N3Sc2Y (space group #164), -2.4% biaxial strain in (0001), no Poisson relaxation by GGA-PBE => mean NN distance 2.273 Å, shortest center-to-vertex distance in the N coordination polyhedron 2.256 Å, longest N bond length in the first coordination shell 2.355 Å
AgBa2Si3 (space group #70), -2.4% axial strain in the [001] direction by GGA-PBE => longest Ba bond length in the first coordination shell 3.574 Å, average transverse strain 0.435 %